First-principles data

* Sn2LaMg (space group P4/mmm): r2SCAN unit cell dimension a 4.881 Å, lattice parameter c 4.537 Å, mass density 6.156 g/cm^3, mean nearest-neighbor separation 3.332 Å